amorphous GaZnO_x (Ga/Zn = 1/5), Zn atom (bonded to 5 O at 1.94 to 2.32 Å), defect-free, melt-quenched sample 3 by LAK on r2SCAN geometries (remark: such values missed their lab check; a learned potential made the glass) => quadrupole coupling C_Q of ⁶⁷Zn -20.5 MHz